First-principles data

crystal & system & theory & remark & adsorption energy E_ads (negative = exothermic) [eV] \\
\hline
SiH4 adsorbed on α-cristobalite SiO2(101) with 4.9 Si-CH3 per nm² & coverage 0.61 per nm², intact & CCSD(T)-corrected RPA+rSE//r²SCAN+rVV10 & not checked against measurements & -0.15 \\